C19H10BrCl3O in P-1 by r2SCAN+rVV10 → magnitude of e²qQ/h at the Br site 546 MHz, position of the highest-frequency peak in the bromine NQR spectrum 274 MHz
Hf3Mn2Co7 in R-3m by r2SCAN → density of states at the Fermi level with spin-orbit coupling 0.77 per eV per atom, atomization energy per atom with SOC 4.96 eV atom⁻¹